crystal  space group  system  theory  remark  result
isolated Zr⁰–Ag⁰ atom pair  -  lowest-lying state found, central collision (b = 0), energy in the centre-of-mass frame  scalar-relativistic Hartree-Fock  not checked against measurements  classical turning point at 1 eV 2.298 Å; classical turning point at 3 eV 2.077 Å; classical turning point at 10 eV 1.755 Å; classical turning point at 30 eV 1.454 Å; classical turning point at 100 eV 1.160 Å; classical turning point at 300 eV 0.921 Å
gaseous MoF4  -  -  r2SCAN-D4//PBE0-D3(BJ)  -  broken-symmetry singlet–triplet energy difference, E(BS singlet) − E(triplet) 45.6 kJ/mol
reaction MoO₂F₂(g) + SiH₄(g) → MoO₂(SiH₃)F(g) + HF(g)  -  -  PBE0-D3(BJ)//ωB97X-D3(BJ)  not checked against measurements  activation enthalpy at 298 K relative to the separated reactants on the singlet surface 149.1 kJ/mol
non-crystalline Ga-Zn oxide of metal composition Ga:Zn = 5:1  -  O atom (bonded to 3 Ga and 1 Zn at 1.95 to 2.21 Å), pristine, quenched model 1  r2SCAN meta-GGA  such values missed their lab check; a learned potential made the glass  ¹⁷O quadrupolar coupling constant C_Q 3.26 MHz; electric-field-gradient (EFG) asymmetry η 0.47
reaction cod* → cyclo[CCH2CH2CHCHCH2CH2CH]* + H* on Rh(211)  -  cod: 1,5-cyclooctadiene  harmonic transition-state theory on RPBE//rev-vdW-DF2  -  log10 k_fwd (s⁻¹) at 200 °C 6.9; log10 k_fwd (s⁻¹) at 300 °C 7.8; log10 k_fwd (s⁻¹) at 400 °C 8.5; log₁₀(k_−1/s⁻¹), reverse step, per site with θ = 1 for each reacting adsorbate, T = 300 °C 6.6; log₁₀ of the surface reaction probability per collision from the gas phase at 300 °C -2.2
Ni replacing Si at the coincidence-lattice interface between Si-terminated NiSi₂(111) and Ta-terminated TaN(0001) in the WC structure  -  substituting on the most compressed Si site, one antisite atom per 0.88 nm², matched at 7:12 surface cells, rotated by 10.9°, TaN strained by -1% and -1%  r2SCAN meta-GGA  not checked against measurements; an idealized interface, with no sites tried inside the TaN; the antisite atom relaxes over 1 Å off that site  ΔE_seg from a substitutional site in bulk NiSi₂ (negative = attractive) 0.46 eV
amorphous Si₂N₂O slab bearing NH₂ (1.7 nm⁻²), OH (3.4 nm⁻²) and NH (3.4 nm⁻²)  -  reaction PH2(tBu) → C4H10P* + H* (by P-H scission, with the H going to the surface's N or O, opening one of the surface's Si-N bonds; PH2(tBu) = (tert-butyl)phosphine), cell footprint 1.18 nm², gas pressure set to 10 Pa  transition-state theory on HSE06-D3(BJ)//r2SCAN+rVV10  r2SCAN+rVV10 missed its lab check on sticking probabilities; its edge-sharing tetrahedra may be unusually reactive; one patch of a glass that a learned potential made; the product can fall back, so it assumes a further step that takes 1 s; the slab has a lower form  base-10 logarithm of the per-site net rate in s⁻¹ at 150 °C, assuming no competing reactions -14.5; base-10 logarithm of the per-site net rate in s⁻¹ at 250 °C, assuming no competing reactions -11.8; base-10 logarithm of the per-site net rate in s⁻¹ at 350 °C, assuming no competing reactions -10.2; base-10 logarithm of the per-site net rate in s⁻¹ at 450 °C, assuming no competing reactions -10.2
gas-phase dissociative ionization e⁻ + SiBr(OMe)3 → SiBr(OMe)2 + OCH3⁺ (rearranged) + 2 e⁻  -  -  B2GP-PLYP-D3(BJ)//ωB97X-D3(BJ)  not checked against measurements  thermodynamic threshold energy at 0 K 12.34 eV
the aqueous cleavage of the Si-Si bond of SiHF2-SiH3 (a cluster model of silicon) by F⁻  -  3 further explicit waters, etchant at 1 mol/L, an alternative to the lowest path found, associative path  ωB97M-V/C-PCM//B3LYP-D4  this method missed its lab check  Gibbs free energy barrier at 25 °C (largest rise from the reactants or any preceding minimum) 73.8 kJ/mol
gaseous CH3CN  -  -  PBE0-D3(BJ)  -  electric dipole moment 4.05 D; HOMO energy -9.49 eV; computed HOMO–LUMO energy gap 9.10 eV; vibrational energy at 0 K 119.2 kJ/mol; standard entropy S° at 298 K 242 J/(mol K)
NiZnSb  F4̄3m  r2SCAN lattice parameters and atomic positions  PBEsol + Boltzmann transport with a constant mean free path  not checked against measurements  transverse orbital magnetoresistance ratio averaged over three axes for field times mean free path of 100 T nm 0.66 %; transverse orbital magnetoresistance ratio averaged over three axes for field times mean free path of 1000 T nm 20 %; three-axis-averaged longitudinal orbital magnetoresistance at Bλ = 100 T·nm 0.69 %; three-axis-averaged longitudinal orbital magnetoresistance at Bλ = 1000 T·nm 17 %
low quartz (SiO₂)  -  complex of a Mg dopant on a Si site and a S dopant on an O site, charge 0, atom: Mg with 4 O at 1.85 to 2.20 Å, part of the defect  r2SCAN ΔSCF  such values missed their lab check, which had only other elements; the frozen core may make Mg's shifts 10 to 20% too large  ΔEB(Mg 2p) relative to Mg_Si (q = -2) 4.03 eV; Mg 2p BE shift due to initial-state effects, relative to the Mg-on-Si defect at q = -2 4.02 eV; final-state relaxation contribution to the Mg 2p BE shift (reference: Mg on the Si sublattice at charge -2) 0.01 eV
Ge-doped wurtzite Al₀.₆₇Sc₀.₃₃N with Ge on 6.25% of cation sites and charge-compensating vacancies on 2.08% of cation sites  -  zero external stress, random alloy modelled by one Al₂₈Sc₁₆Ge₃N₄₈ SQS  r2SCAN+rVV10  -  mean Al charge state from Bader partitioning, positive for electron loss 2.49 e; mean Sc charge state from Bader partitioning, positive for electron loss 1.89 e; mean Ge charge state from Bader partitioning, positive for electron loss 2.05 e; mean N charge state from Bader partitioning, positive for electron loss -2.21 e
monoclinic HfO2  P21/c  interstitial Ru, net spin 0 μB at charge 0 and 1 μB at charge -1, in a metastable form at charge -1  DD-r2SCAN  one charge is never the lowest (negative U); the host also self-traps holes; such values missed their lab check  vertical optical emission energy, defect to valence band, charge -1 before capture 5.39 eV; vertical optical transition energy for hole ionization at q = 0 6.55 eV
Na-for-Cu substitution in amorphous Cu₅₀Ta₅₀  -  sample mean, one value per site  RPBE on r2SCAN geometries  not checked against measurements; a learned potential made the glass; only 1 site gave a value; sites were chosen for an easy hop of the host's atom  vacancy-mediated migration barrier into an adjacent Cu vacancy 0.37 eV
the gas-phase reaction Ba(NMe2)2 → Ba(NMe2) + NMe2  -  -  a collision-limit estimate on PBE0-D3(BJ)  not checked against measurements  common logarithm of an upper bound on the high-pressure-limit rate constant in s⁻¹ at 200 °C -8.4; common logarithm of an upper bound on the high-pressure-limit rate constant in s⁻¹ at 300 °C -3.6; common logarithm of an upper bound on the high-pressure-limit rate constant in s⁻¹ at 400 °C -0.3
initially bare GaAs(110), after adsorbing 17.7 Cl per nm²  -  reaction 1/2 Cl2(g) → Cl(surface), 1.35 nm² cell  RPBE//r2SCAN+rVV10  r2SCAN+rVV10 missed its lab check on metals; a rebuilt layer, which a real surface needn't reach  coverage-averaged reaction energy, 0 → this coverage -1.10 eV; average ΔE of reaction over the coverage range from 13.3 per nm² to the present coverage -0.81 eV
RuCl₂(CO)₃ adsorbed on Ru(0001) with an H precoverage of 9.8 nm⁻²  -  supercell area of 1.02 nm²  rev-vdW-DF2  this method missed its lab check on clean surfaces  binding energy to the surface (negative if bound) -3.62 eV
clean W(110)  -  Br atom (in Br4Hf; bonded to Hf, and to W of the surface; one of 2 alike) of reacted HfBr4 (split into Br2Hf (on W) and 2 × Br (on W)), coverage 0.88 × 10¹⁴ cm⁻²  r2SCAN ΔSCF on r2SCAN+rVV10 geometries  its lab check passed, but had no case like this; other products may be lower  binding energy Eb of the bromine 3d5/2 level with respect to the Fermi energy after calibration to one experimental line 69.45 eV
LaMg₄Cu  P6̄2m  r2SCAN lattice parameters and atomic positions  LAK + Boltzmann transport with a constant mean free path  not checked against measurements  transverse orbital magnetoresistance ratio averaged over three axes for field times mean free path of 100 T nm 4.7 %; transverse orbital magnetoresistance ratio averaged over three axes for field times mean free path of 1000 T nm 93 %; three-axis-averaged longitudinal orbital magnetoresistance at Bλ = 100 T·nm 2.6 %; three-axis-averaged longitudinal orbital magnetoresistance at Bλ = 1000 T·nm 37 %
*HCHO → *CH₂ + *O on the Al/Ir-terminated IrAl(110) facet  -  -  rev-vdW-DF2  -  carbon-oxygen distance in the activated complex (bond being broken) 1.94 Å; magnitude of the TS imaginary frequency with the slab atoms held fixed 368 cm-1; Bader charge on the adsorbate in the transition state (net) -1.36 e; E_ZPE(TS) − E_ZPE(IS) -0.07 eV
trisilylamine adsorbed on bare Si(100), with buckled dimers (p(2×2))  -  associative (non-dissociative) adsorption at 0.85 nm⁻²  RPBE-D3//r2SCAN+rVV10  the same calculation in r2SCAN+rVV10 missed its lab check; at best metastable, as a reacted form is lower in r2SCAN+rVV10  ΔE_ads (negative means binding) -0.75 eV
non-crystalline In-Ga oxide of metal composition In:Ga = 1:2  -  O atom (bonded to 2 In and 2 Ga; 2.97 Å from the defect) at an O vacancy holding one H (charge +1; as H on metal; the missing O was bonded to 1 In and 3 Ga; nearest metals Ga at 2.1 Å, Ga at 2.1 Å, In at 2.2 Å, Ga at 2.4 Å and Ga at 3.2 Å)  LAK on r2SCAN geometries  such values missed their lab check; a learned potential made the glass  ¹⁷O quadrupolar coupling constant C_Q 3.58 MHz
fcc Ag Σ9 (221)[11̄0] symmetrical tilt grain boundary with Ni impurity  -  Γ = 1/0.76 atoms/nm²  r2SCAN meta-GGA  only its sign was checked against measurements  Rice-Wang change in work of separation per solute atom, solute at its most stable site on either fracture surface (negative if embrittling) 0.07 eV; change in work of separation per unit area (solute at its most stable site on either fracture surface) 0.01 J/m2